{"formula": "F on O's site in amorphous In-Zn oxide (In:Zn = 1:2)", "case": "at an O site originally bonded to Zn at 1.99 Å, In at 2.17 Å, In at 2.19 Å, In at 2.35 Å", "xc": "r2SCAN meta-GGA", "remark": "a learned potential made the glass; not checked against measurements; one site in one model", "O vacancy filling energy relative to ½F₂ (q = 0 empty, q = +1 filled, EF at the CBM, negative if exothermic) [eV]": -5.80, "O vacancy filling energy relative to ½F₂ (q = +2 empty, q = +1 filled, EF at the CBM, negative if exothermic) [eV]": -4.39}
{"formula": "indium gallium zinc oxide InGaZnO₄", "sg": "No. 10", "case": "Se_O center, with its cations ordered, on the O site with 1 Ga + 3 In neighbours at a mean 2.15 Å, net spin 0 μB at charge +4 and 1 μB at charge +3", "xc": "r2SCAN meta-GGA", "remark": "it has rearranged away from the named sites; one charge is never the lowest (negative U); an unsure charge correction; the carrier changes its orbital on the way; from an extrapolated curve; such barriers missed their lab check, and real ones can be far lower", "electron capture barrier Eb (classical, CCD, initial charge state q = +4) [eV]": 0.01, "Marcus barrier height for electron trapping at the defect with charge +4 [eV]": 0.04, "classical hole capture barrier at charge +3 from the configuration coordinate diagram [eV]": 0.25, "Marcus hole-capture barrier, q = +3 [eV]": 0.20}
{"formula": "wurtzite AlN alloyed with Mg and Zr at 8.33% and 8.33% of the cation sites, respectively", "case": "(0001) film at -1% biaxial strain, one quasi-random Al40Mg4Zr4N48 cell, single domain", "xc": "r2SCAN meta-GGA", "remark": "not checked against measurements", "stress-form piezoelectric constant (e33) [C m⁻²]": 1.64, "stress-form piezoelectric constant (e31) [C m⁻²]": -0.70, "stress-form piezoelectric constant (e15) [C m⁻²]": -0.39, "clamped-film piezoelectric coefficient e31,f [C m⁻²]": -1.27}
{"formula": "Mn/1T-PtSe₂ monolayer with one upper-face Se monovacancy (one Mn atom, no substrate)", "xc": "RPBE on r2SCAN+rVV10 geometries", "remark": "not checked against measurements; the top is a crossing of two electronic states; from below, a trap on the path costs more to leave; leaving the opening costs more", "energy barrier for penetration through the sheet from above, measured from the landing site [eV]": 1.54, "through-layer migration barrier for an atom landing on the lower face, relative to its landing site [eV]": 0.44}
{"formula": "a-In–Ga–Zn–O with cation ratio In:Ga:Zn = 4:1:1", "case": "In atom (bonded to 5 O; to 6 O without the defect; 2.35 Å from the defect) at an O vacancy (charge 0; the missing O was bonded to 4 In; nearest metals In at 1.7 Å, In at 1.9 Å, In at 2.4 Å, In at 2.7 Å and In at 3.5 Å)", "xc": "HSE06 on r2SCAN geometries", "remark": "such values missed their lab check, which had only other elements; a learned potential made the glass", "¹¹⁵In nuclear quadrupole coupling constant (C_Q) [MHz]": -128}
{"formula": "amorphous indium zinc oxide (In:Zn = 1:1 in atomic ratio) with interstitial hydrogen", "case": "mean over sites", "xc": "r2SCAN meta-GGA", "remark": "a learned potential made the glass; not checked against measurements; the RPA puts such levels lower in energy; some of its traps are shallow in r2SCAN, and may ionise in a larger cell", "(+1/-1) defect level below the bottom of the conduction band [eV]": -1.11, "depth of the ε(+1/-1) transition level below the CBM, after any downhill hop at each charge [eV]": -1.11, "energy below the CB edge at which the +1 and -1 charge states have equal formation energies (only the hydride counted for -1) [eV]": -1.33}
{"formula": "electron-induced dipolar dissociation of gaseous HCOF into H⁻ and FCO⁺", "xc": "CCSD(T)//ωB97X-D3(BJ)", "remark": "not checked against measurements", "thermodynamic threshold energy at 0 K [eV]": 12.89}
{"formula": "H-free a-SiO_xC_y with 9 at.% C (cell composition Si₄₂C₁₀O₆₄)", "case": "reaction Si-O + HCl → Si-Cl + H-O of one molecule with one Si-O bond, lowest found in a search over such bonds", "xc": "r2SCAN on r2SCAN+rVV10 geometries", "remark": "barely checked against measurements; the glass is a bond-switching model; probably about 0.2 eV too low, to judge by coupled cluster on molecules", "energy of the transition state with respect to the separated reactants (free molecule and glass) [eV]": 0.35}